Simulation summary

HSE06 ΔSCF gives an In atom (bonded to 4 O at 2.11 to 2.19 Å and 1 S at 2.57 Å; bonded to the added S; 0.8 Å into the amorphous Al2O3 from the interface) at an O vacancy with added S (charge +2; 1.6 Å into the amorphous InGaZnO4 from the interface) in a stack of amorphous InGaZnO₄ capped with amorphous Al₂O₃ (remark: atoms' shifts narrowly missed their lab check; one small model of the interface) a core-level In 3d binding-energy shift (relative to the same atom without the defect) of 0.58 eV. PBEsol ΔSCF on HSE06 geometries predicts that an In atom (bonded to 3 O at 2.08 to 2.15 Å and 1 N at 2.17 Å; bonded to the added N; 6.0 Å into the amorphous InGa3Zn2O8 from the other interface) at N on O's site with added H (charge 0; 4.9 Å into the amorphous InGa3Zn2O8 from the interface) in a stack of amorphous InGa₃Zn₂O₈ capped with amorphous HfO₂ (remark: atoms' shifts narrowly missed their lab check; one small model of the interface; includes a wider rearrangement of the stack) has a core-level In 3d binding-energy shift (relative to the mean line inside the amorphous InGa3Zn2O8 without the defect) of 0.04 eV, an initial-state part of the In 3d shift (relative to the mean line inside the amorphous InGa3Zn2O8 without the defect) of 0.17 eV and a final-state (screening) part of the In 3d shift (relative to the mean line inside the amorphous InGa3Zn2O8 without the defect) of -0.13 eV. HSE06 ΔSCF on r²SCAN geometries predicts that the metal atom (of those within 4 Å) whose 1s level changes most at interstitial H (charge +1) in amorphous In-Ga oxide (In:Ga = 3:1) (remark: not checked against measurements; a learned potential made the glass; without the cell's charged background, about 0.2 eV higher per unit of positive charge; some sites include a lasting rearrangement of the glass) has a core-level In 3d binding-energy shift (relative to its element's mean in the defect-free film, mean over 25 sites where that is In) of 0.19 eV, a core-level In 3d binding-energy shift (relative to its element's mean in the defect-free film, lowest of 25 sites where that is In) of -0.46 eV, a core-level In 3d binding-energy shift (relative to its element's mean in the defect-free film, highest of 25 sites where that is In) of 0.79 eV, a core-level In 3d binding-energy shift (relative to its element's mean in the defect-free film, mean over the 8 sites where it's bonded to 5 O) of 0.27 eV and a core-level In 3d binding-energy shift (relative to its element's mean in the defect-free film, mean over the 15 sites where it's bonded to 6 O) of 0.13 eV. r²SCAN ΔSCF gives an In atom (with a share of the trapped electrons; neighbours O at 2.15, 2.20, 2.22 and 2.28 Å; nearest metal Zn at 2.74 Å; 2.74 Å from the defect) at an O vacancy holding one H (charge -1; as H on metal; the missing O was bonded to 1 In and 3 Zn; nearest metals Zn at 1.8 Å, Zn at 2.0 Å, Zn at 2.2 Å, In at 2.7 Å and Zn at 3.0 Å) in amorphous ternary oxide containing indium and zinc in a mole ratio of 1 to 5 (remark: not checked against measurements; a learned potential made the glass; it may ionize in a larger cell; metals trap two of the electrons, and in HSE06 such forms are almost never as stable as charge +1; includes a lasting rearrangement of the glass; without the cell's charged background, about 0.2 eV higher per unit of positive charge) a core-level In 3d binding-energy shift (relative to its element's mean in the defect-free film) of -0.39 eV. LAK ΔSCF on r²SCAN geometries gives an In atom (with a share of the trapped electrons; neighbours O at 2.12, 2.14, 2.14, 2.15 and 2.40 Å; nearest metal Ga at 2.68 Å; 2.22 Å from the defect) at an O vacancy (charge 0; the missing O was bonded to 1 In and 2 Ga; nearest metals Ga at 1.2 Å, In at 2.2 Å, Ga at 2.6 Å, Ga at 2.8 Å and Ga at 3.5 Å) in amorphous In-Ga oxide (In:Ga = 1:2) (remark: not checked against measurements; a learned potential made the glass) a core-level In 3d binding-energy shift (relative to its element's mean in the defect-free film) of -0.94 eV. r²SCAN ΔSCF gives an In atom (neighbours O at 2.08, 2.17, 2.17 and 2.34 Å; H at 1.76 Å; nearest metal In at 2.99 Å; 1.76 Å from the defect) at an O vacancy with one H 2.1 Å away (charge -1; as H on metal; the missing O was bonded to 3 In; the metals nearest to the vacant site are In at 1.6 Å, In at 1.8 Å, In at 2.1 Å, In at 3.6 Å and In at 3.8 Å) in amorphous In₂O₃ (a-In₂O₃) (remark: not checked against measurements; a learned potential made the glass; it may ionize in a larger cell; metals trap two of the electrons, and in HSE06 such forms are almost never as stable as charge +1; without the cell's charged background, about 0.2 eV higher per unit of positive charge) a core-level In 3d binding-energy shift (relative to its element's mean in the defect-free film) of -0.03 eV. LAK ΔSCF on r²SCAN geometries predicts that an In atom (neighbours O at 2.01, 2.09, 2.13, 2.14 and 2.32 Å; nearest metal In at 3.13 Å; 2.61 Å from the defect) at interstitial H (charge +1; as a hydroxyl; nearest metals Zn at 2.6 Å, In at 2.6 Å, In at 2.7 Å, In at 2.7 Å and In at 2.8 Å) in amorphous In-Ga-Zn oxide (In:Ga:Zn = 5:1:3) (remark: not checked against measurements; a learned potential made the glass; without the cell's charged background, about 0.2 eV higher per unit of positive charge) has a core-level In 3d binding-energy shift (relative to its element's mean in the defect-free film) of 0.18 eV. r²SCAN ΔSCF on HSE06 geometries gives an In atom (bonded to 5 O at 2.03 to 2.24 Å; 2.9 Å from the defect's centre; 2.5 Å into the amorphous In2O3 from the interface) at an O vacancy with added NH (charge +5; spin moment 1 μB; 1.3 Å into the amorphous In2O3 from the interface) in a stack of amorphous In₂O₃ capped with amorphous HfO₂ (remark: atoms' shifts narrowly missed their lab check; one small model of the interface; the mean of any spin-split line; includes a wider rearrangement of the stack; atoms move off their sites; the passivant doesn't stay bonded at the defect) a core-level In 3d binding-energy shift (relative to the same atom without the defect) of 1.05 eV. HSE06 ΔSCF on r²SCAN geometries predicts that an In atom (with a share of the trapped electrons; neighbours O at 2.11, 2.13, 2.13 and 2.23 Å; nearest metal In at 3.07 Å; 2.0 Å from the defect) at an O vacancy (charge 0; the missing O was bonded to 3 In; nearest metals In at 1.6 Å, In at 2.0 Å, In at 2.1 Å, Zn at 3.6 Å and Zn at 3.6 Å) in amorphous In-Zn oxide (In:Zn = 2:1) (remark: not checked against measurements; a learned potential made the glass) has a core-level In 3d binding-energy shift (relative to its element's mean in the defect-free film) of -0.05 eV. PBEsol ΔSCF on HSE06 geometries predicts that an In atom (bonded to 6 O at 2.14 to 2.37 Å; 2.9 Å from the defect's centre; 2.0 Å into the amorphous In3GaZn2O8 from the interface) at an O vacancy with added H (charge +3; 1.1 Å into the amorphous In3GaZn2O8 from the interface) in a stack of amorphous In₃GaZn₂O₈ capped with amorphous HfO₂ (remark: atoms' shifts narrowly missed their lab check; one small model of the interface; includes a wider rearrangement of the stack; atoms move off their sites; the passivant doesn't stay bonded at the defect) has a core-level In 3d binding-energy shift (relative to the same atom without the defect) of 0.63 eV, an initial-state part of the In 3d shift (relative to the same atom without the defect) of 0.66 eV and a final-state (screening) part of the In 3d shift (relative to the same atom without the defect) of -0.03 eV. LAK ΔSCF on r²SCAN geometries gives an In atom (with a share of the trapped electrons; neighbours O at 2.13, 2.36, 2.37 and 2.41 Å; nearest metal Zn at 3.17 Å; 2.02 Å from the defect) at an O vacancy (charge 0; the missing O was bonded to 2 In and 1 Zn; nearest metals In at 2.0 Å, Zn at 2.3 Å, In at 2.6 Å, Zn at 2.6 Å and In at 3.0 Å) in amorphous In-Ga-Zn oxide (In:Ga:Zn = 2:1:3) (remark: not checked against measurements; a learned potential made the glass; it may ionize in a larger cell) a core-level In 3d binding-energy shift (relative to its element's mean in the defect-free film) of -0.68 eV. r²SCAN ΔSCF predicts that an In atom (with a share of the trapped electrons; neighbours O at 2.10, 2.18, 2.21 and 2.39 Å; nearest metal In at 2.92 Å; 1.88 Å from the defect) at an O vacancy (charge 0; the missing O was bonded to 4 In; nearest metals In at 1.9 Å, In at 2.2 Å, In at 2.3 Å, In at 2.7 Å and In at 3.9 Å) in amorphous In-Ga-Zn oxide (In:Ga:Zn = 4:1:1) (remark: not checked against measurements; a learned potential made the glass) has a core-level In 3d binding-energy shift (relative to its element's mean in the defect-free film) of -0.25 eV. HSE06 ΔSCF on r²SCAN geometries predicts that an In atom (neighbours O at 2.07, 2.07, 2.07 and 2.13 Å; nearest metal Zn at 3.22 Å; 2.13 Å from the defect) at an O vacancy (charge +2; the missing O was bonded to 2 In and 2 Zn; nearest metals In at 2.1 Å, In at 2.2 Å, Zn at 2.4 Å, Zn at 2.7 Å and Zn at 3.3 Å) in amorphous ternary oxide containing indium and zinc in a mole ratio of 1 to 1 (remark: not checked against measurements; a learned potential made the glass; without the cell's charged background, about 0.2 eV higher per unit of positive charge) has a core-level In 3d binding-energy shift (relative to its element's mean in the defect-free film) of 0.34 eV. PBEsol ΔSCF on r²SCAN geometries gives the indium–vacancy pair (V_{Ge}–In_{Ge}) in Ge-I (at the measured lattice, charge -1, atom: In with 6 Ge at 2.83 to 2.88 Å, part of the defect) (remark: such values missed their lab check, which had only other elements; the ground state's spin is unsure; one k-point can split like atoms by about 0.3 eV; less sure, as charge may have moved towards the hole) a core-level In 3d binding-energy shift (relative to In on Ge's site at charge -1) of 0.27 eV. LAK ΔSCF on r²SCAN geometries predicts that an In atom (with a share of the trapped electrons; neighbours O at 2.15, 2.25, 2.27 and 2.55 Å; nearest metal Zn at 2.73 Å; 1.64 Å from the defect) at an O vacancy with one H 3.6 Å away (charge -1; as H on metal; the missing O was bonded to 4 Zn; the metals nearest to the vacant site are Zn at 1.6 Å, In at 1.6 Å, Zn at 1.9 Å, Zn at 3.3 Å and Zn at 3.5 Å) in amorphous mixed oxide of indium, gallium and zinc in the atomic proportions 1:3:6 (remark: not checked against measurements; a learned potential made the glass; metals trap two of the electrons, and in HSE06 such forms are almost never as stable as charge +1; without the cell's charged background, about 0.2 eV higher per unit of positive charge) has a core-level In 3d binding-energy shift (relative to its element's mean in the defect-free film) of -0.13 eV. LAK ΔSCF on r²SCAN geometries predicts that an In atom (with a share of the trapped electrons; neighbours O at 2.18, 2.21, 2.22 and 2.22 Å; H at 2.14 Å; nearest metal Ga at 2.60 Å; 1.55 Å from the defect) at an O vacancy holding one H (charge -1; as H on metal; the missing O was bonded to 1 In, 2 Ga and 1 Zn; nearest metals In at 1.6 Å, Ga at 2.0 Å, Ga at 2.1 Å, Zn at 2.7 Å and Ga at 3.5 Å) in amorphous mixed oxide of indium, gallium and zinc in the atomic proportions 2:3:1 (remark: not checked against measurements; a learned potential made the glass; it may ionize in a larger cell; metals trap two of the electrons, and in HSE06 such forms are almost never as stable as charge +1; without the cell's charged background, about 0.2 eV higher per unit of positive charge) has a core-level In 3d binding-energy shift (relative to its element's mean in the defect-free film) of -0.65 eV.